When an Al atom (bonded to 3 O at 1.72 to 1.77 Å and 1 C at 1.89 Å; bonded to the added C; 2.8 Å into the amorphous Al2O3 from the electrode's outer plane) at C on O's site (0.9 Å outside the electrode's outer plane) in a stack of amorphous Al₂O₃ capacitor with Mo(110) electrodes and 6.2 excess O atoms per nm² is calculated with PBEsol ΔSCF on r2SCAN geometries (remark: atoms' shifts narrowly missed their lab check; one small model of the interface; the stack has a lower, rebuilt form; includes a wider rearrangement of the stack; atoms move off their sites; the frozen core made Al's shifts 12% off in test molecules), the Al 2p core-level shift relative to the same atom in the defect-free structure is -0.97 eV, the Al 2p chemical shift due to initial-state effects, relative to the same atom in the defect-free system is -0.99 eV and the Al 2p chemical shift due to final-state effects, relative to the same atom in the defect-free system is 0.02 eV.

We ran PBEsol ΔSCF on r2SCAN geometries on an Al atom (bonded to 3 O at 1.75 to 1.86 Å and 1 N at 1.83 Å; bonded to the added N; 2.9 Å into the amorphous Al2O3 from the electrode's outer plane) at N on O's site (1.9 Å into the amorphous Al2O3 from the electrode's outer plane) in a stack of TiN(001)/a-Al₂O₃/TiN(001) stack with 5.2 extra O atoms per nm² (remark: atoms' shifts narrowly missed their lab check; one small model of the interface; the stack has a lower, rebuilt form; the frozen core made Al's shifts 12% off in test molecules) and found that its Al 2p core-level shift relative to the same atom in the defect-free structure is -0.62 eV, its Al 2p chemical shift due to initial-state effects, relative to the same atom in the defect-free system is -0.41 eV and its Al 2p chemical shift due to final-state effects, relative to the same atom in the defect-free system is -0.21 eV.

We ran r2SCAN ΔSCF on HSE06 geometries on an Al atom (bonded to 1 H at 1.78 Å, 3 O at 1.83 to 2.17 Å and 1 N at 1.91 Å; 1.9 Å from the defect's centre; 1.1 Å into the amorphous Al2O3 from the interface at the N face (000-1) of Al0.25Ga0.75N) at an O vacancy (charge 0; 1.7 Å into the amorphous Al2O3 from the interface at the N face (000-1) of Al0.25Ga0.75N) in a stack of Al₂O₃ on (0001)-oriented Al₀.₂₅Ga₀.₇₅N (remark: atoms' shifts narrowly missed their lab check; one small model of the interface; the glass has partly ordered; atoms move off their sites; a bond of the stack has broken; the frozen core made Al's shifts 12% off in test molecules) and found that its Al 2p core-level shift relative to the same atom in the defect-free structure is 0.35 eV.

When an Al atom (bonded to 1 F at 1.74 Å and 4 O at 1.82 to 1.89 Å; bonded to the added F; 2.4 Å into the amorphous Al2O3 from the interface) at an As dangling bond (backed by two Ga and one In) with added F (charge 0; 0.3 Å into the amorphous Al2O3 from the interface) in a stack of Al₂O₃ on (110)-oriented In₀.₅Ga₀.₅As is calculated with PBEsol ΔSCF on HSE06 geometries (remark: atoms' shifts narrowly missed their lab check; one small model of the interface; the alloy is an ordered stand-in; the passivant doesn't stay bonded at the defect; the defect has rebonded away from its first site; the frozen core made Al's shifts 12% off in test molecules), the Al 2p core-level shift relative to the same atom in the defect-free structure is -0.40 eV, the Al 2p chemical shift due to initial-state effects, relative to the same atom in the defect-free system is -0.76 eV and the Al 2p chemical shift due to final-state effects, relative to the same atom in the defect-free system is 0.36 eV.

When F incorporated on the O sublattice next to Al incorporated on the Zr sublattice in hafnium zirconate (HfZrO₄) [Pc] (polar orthorhombic phase, Hf and Zr in alternate (001) planes, charge -2, on the O site with 2 Zr at 2.04 to 2.16 Å and 1 Hf at 2.13 Å, atom: Al with 5 O at 1.90 to 1.99 Å and 1 F at 1.92 Å, part of the defect) is calculated with HSE06 ΔSCF on r2SCAN geometries (remark: such values missed their lab check, which had only other elements), the Al 2p BE shift referenced to the aluminum-on-hafnium defect with charge -1 is 0.02 eV.